DFT results

transition-state theory on optB88-vdW//r2SCAN+rVV10 gives the reaction Zr(NMe2)4 → Zr(NMe2)3* + NMe2* (Zr(NMe2)4 = tetrakis(dimethylamido)zirconium) on bare TiN(100) (1.16 nm² cell, gas at 10 Pa) (remark: r2SCAN+rVV10 missed its lab check on sticking probabilities; crowded by its periodic images; the product can fall back, so it assumes a further step that takes 1 s; with estimated vibrations) a log10 of the net rate per site in s⁻¹, ignoring competing reactions (150 °C) of -7.5, a log10 of the net rate per site in s⁻¹, ignoring competing reactions (250 °C) of -6.3, a log10 of the net rate per site in s⁻¹, ignoring competing reactions (350 °C) of -5.6 and a log10 of the net rate per site in s⁻¹, ignoring competing reactions (450 °C) of -5.2.

B2GP-PLYP-D3(BJ)//ωB97X-D3(BJ) predicts that the process TeBr(g) + e⁻ → Te⁺(g) + Br(g) + 2e⁻ (remark: not checked against measurements) has a thermochemical threshold energy at 0 K of 11.07 eV.

CCSD(T)//PBE0-D3(BJ) gives the gas-phase reaction SbH2(nPr) → SbH + C3H8 (remark: not checked against measurements) a reaction enthalpy at 298 K of 64.2 kJ/mol.

rev-vdW-DF2 gives N2H4(ads) → NH2NH(ads) + H(ads) on Mo(110) at a PhEt precoverage of 1.7 nm⁻² (1.75 nm² cell, PhEt: ethylbenzene) (remark: this method missed its lab check on clean surfaces' barriers; the search may have missed a lower arrangement of the layer; any barrier to entering the layer is left out) an energy of the transition state relative to the gas-phase reactant of -0.85 eV.

PBE0-D3(BJ)//ωB97X-D3(BJ) gives the gas-phase dissociation ZrCl(OMe)3 → ZrCl(OMe)2 + OCH3 (remark: not checked against measurements) a bond dissociation energy at 0 K of 4.69 eV.

transition-state theory with Eckart tunneling on ωB97M-V//ωB97X-D3(BJ) gives the gas-phase reaction between GeCl4 and SiCl3 yielding GeCl3 and SiCl4 by abstraction a log10 of the reaction probability per collision (100 °C, high-pressure limit) of -8.2, a log10 of the reaction probability per collision (200 °C, high-pressure limit) of -7.4, a log10 of the reaction probability per collision (300 °C, high-pressure limit) of -7.0 and a log10 of the reaction probability per collision (400 °C, high-pressure limit) of -6.7.

DFT (PBEsol) gives wurtzite BeO doped with 25% Mg on the cation sites (stress-free, one quasi-random Be36Mg12O48 cell) (remark: not checked against measurements) a longitudinal sound speed along c at open circuit of 10.29 km/s.

RPBE predicts that an isolated Mo adatom on Co(0001) whose top layer contains Mn at a fraction of 1/4 (remark: the same calculation in r2SCAN+rVV10 missed its lab check on metal adatoms; the added element's arrangement is assumed) has an adsorption energy from the free atom (negative if bound) of -4.084 eV.

transition-state theory on r2SCAN+rVV10 predicts that the reaction O-[C4H12NSi]* + TiCl4 → O-TiCl3* + [C4H12NSi]Cl* at a full inhibitor layer of bis(dimethylamino)dimethylsilane (bound by SiMe2(NMe2)2 + H* → SiC4H12N* + C2H7N; 2.0 per nm²), less one molecule per cell, on amorphous TiO2 with 4.1 OH per nm² (1.46 nm² cell, gas at 10 Pa) (remark: not checked against measurements; one patch of a glass that a learned potential made; with estimated vibrations) has a log10 of the prefactor of the reaction from the adsorbed state in s⁻¹ (250 °C) of 13.1 and a log10 of the rate constant of the reaction from the adsorbed state in s⁻¹ (250 °C) of 2.6.

ωB97M-V/SMD//B3LYP-D4 predicts that the aqueous oxidation of the Si-Si bond of Si(OH)F2-SiH3 (a cluster model of silicon) by peracetic acid (3 further explicit waters, etchant at 1 mol/L, multistep oxidation) (remark: this method missed its lab check; the change with temperature is unreliable) has a Gibbs energy barrier at 80 °C (largest rise from the reactants or any minimum reached first) of 65.9 kJ/mol and a log10 of the Eyring rate per bond in s⁻¹ (80 °C, 1 mol/L of etchant) of 3.1.

DFT (r2SCAN) predicts that wurtzite Al0.67Sc0.33N with Ca on 6.25% of the cation sites and compensating vacancies on 2.08% of the N sites (stress-free, one quasi-random Al29Sc16Ca3N47 cell) (remark: the same calculation in r2SCAN+rVV10 missed its lab check) has an electromechanical coupling kt² of 19.2 %.

r2SCAN + transition-state theory with a kT/h prefactor predicts that normal O site near the interface of an amorphous Al2O3 film on amorphous InGa3Zn2O8 (6.3 Å into the amorphous InGa3Zn2O8 from interface 1, total charge +1, reaction: O-H → H on another O, sought towards the channel's middle) (remark: one path at one site in one model; not checked against measurements) has a log10 of the zero-point-corrected forward rate per second (at 125 °C) of 5.4, a log10 of the zero-point-corrected forward rate per second (at 400 °C) of 8.7, a log10 of the zero-point-corrected reverse rate per second (at 125 °C) of 7.7 and a log10 of the zero-point-corrected reverse rate per second (at 400 °C) of 10.1.

HSE06 on r2SCAN+rVV10 geometries gives Mg-doped polar orthorhombic ZrO2 (Pca2₁) with Mg on 3.12% of cation sites and charge-compensating vacancies on 1.56% of O sites ((001) film at -3% biaxial strain, one quasi-random Zr31MgO63 cell, uniform polarization reversal through the tetragonal structure) a calculated band gap (at the transition state) of 5.35 eV.

unimolecular rate theory on ωB97M(2)//PBE0-D3(BJ) gives gaseous MoO2Cl2 (10 Pa in 100 Pa of N2) (remark: the same calculation in ωB97M-V missed its lab check on main-group rates) a log10 of an upper bound on the total one-step unimolecular decomposition rate in s⁻¹ (100 °C) of -40.8, a log10 of an upper bound on the total one-step unimolecular decomposition rate in s⁻¹ (200 °C) of -29.0, a log10 of an upper bound on the total one-step unimolecular decomposition rate in s⁻¹ (300 °C) of -21.4 and a log10 of an upper bound on the total one-step unimolecular decomposition rate in s⁻¹ (400 °C) of -16.2.

r2SCAN+rVV10 predicts that the etch step (*O)2SiF2 + PF5(g) → (*O)SiF3 + *OPF4 (PF5 breaking the Si-O back bond; once the site has reacted with 1 HF) on α-cristobalite SiO2(101) with 4.9 single silanols per nm² (1.63 nm² cell) has a length of the new Si-F bond in the product of 1.58 Å and a length of the new O-P bond in the product of 1.61 Å.

r2SCAN+rVV10 gives wurtzite AlN doped with 33.3% Gd on the cation sites ((0001) film at +2% biaxial strain, one quasi-random Al32Gd16N48 cell) a mean Born effective charge of Al (perpendicular to c) of 2.65 e, a mean Born effective charge of Al (along c) of 2.75 e, a mean Born effective charge of Gd (perpendicular to c) of 3.18 e, a mean Born effective charge of Gd (along c) of 3.44 e, a mean Born effective charge of N (perpendicular to c) of -2.83 e and a mean Born effective charge of N (along c) of -2.98 e.